{"compound": "neodymium iridium boride (NdIr2B2)", "space_group": "Fddd, orthorhombic", "method": "GGA-PBE", "shear modulus G [GPa]": 52, "modulus of elasticity in tension [GPa]": 143}
{"compound": "LaB3O6", "space_group": "C2/c, monoclinic", "method": "r²SCAN", "shear modulus G [GPa]": 56, "modulus of elasticity in tension [GPa]": 147}
{"compound": "ScMgAg intermetallic", "space_group": "P-62m, hexagonal", "method": "GGA-PBE", "shear modulus G [GPa]": 18, "modulus of elasticity in tension [GPa]": 50}
{"compound": "fcc CoH", "method": "r²SCAN", "shear modulus G [GPa]": 89, "modulus of elasticity in tension [GPa]": 226}
{"compound": "thallium mercury cadmium selenide (Tl2Hg2CdSe4)", "space_group": "C2/m, monoclinic", "method": "r2SCAN+rVV10", "shear modulus G [GPa]": 12, "modulus of elasticity in tension [GPa]": 31}
{"compound": "CoPt2O3", "space_group": "C2", "method": "r2SCAN+U", "shear modulus G [GPa]": 75.6, "modulus of elasticity in tension [GPa]": 203}
{"compound": "potassium silver phosphide (KAg2P3)", "space_group": "C2/c, monoclinic", "method": "r2SCAN+rVV10", "shear modulus G [GPa]": 21.5, "modulus of elasticity in tension [GPa]": 57.3}
{"compound": "URu2Si2", "space_group": "I4/mmm", "method": "r²SCAN", "shear modulus G [GPa]": 92.4, "modulus of elasticity in tension [GPa]": 234}